DFT results

monoclinic Te₂PtS₆ (C2/m), -0.75% uniaxial deformation along [010]; optPBE-vdW; energy relative to the unstrained cell: 0.429 meV/atom; uniaxial stress, positive in tension: -0.710 GPa
trigonal Gd₂CN₂O₂ (P3̄m1), +1.6% biaxial strain in (0001), no Poisson relaxation; SevenNet-l3i5 (machine-learned potential); energy relative to the unstrained cell: 5.539 meV/atom; mean in-plane stress, positive in tension: 3.600 GPa
Pb3CdSe4 (P4/mmm), +1% biaxial strain in the (100) plane; GFN1-xTB (tight binding); energy relative to the unstrained cell: 1.909 meV/atom; mean in-plane stress, positive in tension: 1.191 GPa
HgGaCl4 (P-1), -1.2% uniaxial strain along [100]; rev-vdW-DF2; energy relative to the unstrained cell: 0.333 meV/atom; uniaxial stress, positive in tension: -0.218 GPa
orthorhombic ordered Sn₀.₂Ge₀.₄Si₀.₄ (Imm2), +3% uniaxial deformation along [100]; GFN1-xTB (tight binding); energy relative to the unstrained cell: 5.418 meV/atom; uniaxial stress, positive in tension: 2.213 GPa
Ba3HfTi2O9 (Amm2), -0.75% biaxial strain in the (010) plane; PET-OMat-S (machine-learned potential); energy relative to the unstrained cell: 1.394 meV/atom; mean in-plane stress, positive in tension: -2.177 GPa
tetragonal Pb₃SnSe₂Te₂ (P4/mmm), -0.75% uniaxial deformation along [110]; PET-OMat-S (machine-learned potential); energy relative to the unstrained cell: 0.601 meV/atom; uniaxial stress, positive in tension: -0.797 GPa
rhombohedral Li₂CaPbCl₆ (R3), under uniaxial strain of +3% in the [0001] direction, other dimensions fixed; GGA-PBEsol; energy relative to the unstrained cell: 1.671 meV/atom; uniaxial stress, positive in tension: 0.914 GPa
rhombohedral Mo₂CoPtAl₈ (R3), biaxially strained by -3% in the (101̄0) plane; EAM (force field); energy relative to the unstrained cell: 11.73 meV/atom; mean in-plane stress, positive in tension: -3.907 GPa
orthorhombic PtAg₃Cu₄ (Pmm2), biaxially strained by +1.5% in the (010) plane; EAM (force field); energy relative to the unstrained cell: 1.825 meV/atom; mean in-plane stress, positive in tension: 1.288 GPa
trigonal ordered Ba₀.₅Sr₀.₅ZnSn (P3̄m1), -2.4% biaxial strain in (0001), no Poisson relaxation; MACE-MPA-0 (machine-learned potential); energy relative to the unstrained cell: 13.35 meV/atom; mean in-plane stress, positive in tension: -3.229 GPa
monoclinic ordered In₀.₇₅Ga₀.₂₅S (Cm), biaxially strained by -2% in the (100) plane; PET-OMat-S+D3(BJ) (machine-learned potential); energy relative to the unstrained cell: 6.265 meV/atom; mean in-plane stress, positive in tension: -2.094 GPa
aluminum monoselenide, isolated sheet, under an in-plane biaxial strain of +1%; GGA-PBEsol; energy relative to the unstrained cell: 1.462 meV/atom; mean in-plane stress, positive in tension: 0.904 N/m
SnSiO4 (Cc), +3% shear strain between [001] and [010]; rigid-ion Morse (force field) (remark: doubtful: it relaxed to a cell whose proportions differ from the given one's by over 8%); energy relative to the unstrained cell: -0.329 meV/atom; shear stress: -0.182 GPa
HfTi3C2N2 (Pmmm), -1% biaxial strain in the (001) plane; MACE-MPA-0 (machine-learned potential); energy relative to the unstrained cell: 4.093 meV/atom; mean in-plane stress, positive in tension: -6.391 GPa
triclinic ordered MgSi₀.₅Ge₀.₅O₃ (P1), +0.75% uniaxial deformation along [001]; r²SCAN; energy relative to the unstrained cell: 0.260 meV/atom; uniaxial stress, positive in tension: 0.680 GPa